Computed values

* Pb3S2Br2 in C2/m: HSE06 calculated band gap 2.10 eV
* HfSbTe4 in C2/m: rVV10 calculated band gap 0.00 eV
* W2VCN2 in P-6m2, (11-20) surface, 5.7 Å thick: HSE06 calculated band gap 0.00 eV
* orthorhombic PdGe: r²SCAN+SOC calculated band gap 0.00 eV
* BaPb5HfO8 (barium lead hafnium oxide) in Immm: PBEsol calculated band gap 0.86 eV
* PtAg3 in R-3m, (11-20) surface, 4.2 Å film: r²SCAN+SOC calculated band gap 0.00 eV
* Fe-Co-Ir compound Fe13Co2Ir in P4/mmm: HSE06 calculated band gap 0.00 eV
* Al2MoO6 (aluminum molybdenum oxide) in P42/mnm, (001) surface, 8.6 Å thick: HSE06 calculated band gap 3.01 eV
* Cd2RbK3Cl4Br4 in Amm2: HSE06 calculated band gap 4.06 eV
* Y2CF2, (11-20)-cut slab, thickness t ≈ 7 Å (ordered-cell indices), Lu substitution at the outermost Y sites: HSE06 calculated band gap 1.90 eV
* Zr-Ag-Al compound ZrAgAl in P-6m2, (11-20) surface, 11.2 Å thick: HSE06 calculated band gap 0.00 eV
* Nb5CrMn4 in P4/mmm, (110) surface, 6.4 Å film: HSE12 calculated band gap 0.00 eV
* BeZnSn2As4 in I-4, (100) surface, 5.7 Å film: HSE06 calculated band gap 0.95 eV
* ThCo2P2 (thorium cobalt phosphide) in P4/nmm, (100) surface, 6.0 Å thick: PBEsol calculated band gap 0.00 eV
* MnPdS2 in R-3m, (10-10) surface, 5.4 Å film: PBEsol+DMFT calculated band gap 0.00 eV
* La-Rh-Al compound LaRhAl2 in Cmcm: HSE06 calculated band gap 0.00 eV
* FeN2 (iron nitride) in Pnnm, (010) surface, 9.1 Å thick: PBEsol calculated band gap 0.00 eV
* Mn-Fe-Pt-Ni compound MnFe3PtNi3 in Imm2, (100) surface, 8.9 Å thick: r2SCAN calculated band gap 0.00 eV
* RuPtNi2 in I-4m2, (100) surface, 7.3 Å film: r2SCAN calculated band gap 0.00 eV
* Zn-In-Ga-Mg compound Zn8InGa3Mg4 in P-1: r²SCAN+D3(BJ) calculated band gap 0.00 eV
* GaN (gallium nitride) in P-6m2: LDA calculated band gap 1.39 eV [experiment: GaN (P63mc): band gap 3.45 eV (298 K, direct)]
* AuCu3-type Tl3Yb, (111) surface, 8.2 Å thick: HSE06 (remark: 4f levels left out) calculated band gap 0.00 eV
* FeIr2Pd in R-3m: vdW-DF calculated band gap 0.00 eV
* Cu2MgGeSe4 in I-42m, (100) surface, 14.3 Å thick: BEEF-vdW calculated band gap 0.75 eV
* BaBi2O6 (barium bismuth oxide) in P-31m: r²SCANh calculated band gap 2.58 eV [experiment: optical gap 1.93 eV (diffuse reflectance)]
* RbBiF6 (rubidium bismuth fluoride) in R-3, (11-20) surface, 3.9 Å thick: HSE06 calculated band gap 5.71 eV
* TiIr4Al5 in P4/mmm, (110) surface, 8.3 Å film: rev-vdW-DF2 calculated band gap 0.00 eV
* Co-Ag compound Co3Ag in Pmmn: HSE06 calculated band gap 0.00 eV
* PbSnSe2 (lead tin selenide) in R-3m, (11-20) surface, 10.6 Å thick: HSE06 calculated band gap 0.00 eV
* Ti-Fe-In compound Ti2FeIn in P4/mmm: HSE06 calculated band gap 0.00 eV
* La4Al3InSe8 (lanthanum aluminum indium selenide) in Cm: r2SCAN calculated band gap 0.48 eV
* Pt-Ni compound Pt3Ni4 in Immm, (010) surface, 8.9 Å thick: BEEF-vdW calculated band gap 0.00 eV